First-principles data

[LAK on r2SCAN geometries] a-InGaZnO₄ (cooling rate 270 K/ps), O atom (bonded to 2 In and 2 Ga at 1.92 to 2.38 Å), quenched sample no. 5, free of defects (remark: such values missed their lab check; a learned potential made the glass): oxygen-17 quadrupolar coupling C_Q = -2.26 MHz
[r2SCAN+rVV10] pseudomorphic Mo on Ir(110) (remark: this method missed its lab check on wetting): formation energy per atom of monolayer 1 relative to the unstrained bulk metal (negative = wetting) = -0.45 eV, ΔE_f (ML 2) per atom vs. unstrained bulk metal = 0.44 eV, ΔE_f (ML 3) per atom vs. unstrained bulk metal = 0.25 eV, change in surface energy on adding the first monolayer, relative to the bulk metal = -0.70 J m⁻², cohesive energy per atom of the first monolayer on the substrate, including film–substrate bonding, vs. free atoms (positive = bound) = 6.44 eV, energy per atom for the first ML to go subsurface, under the outermost substrate layer = -0.41 eV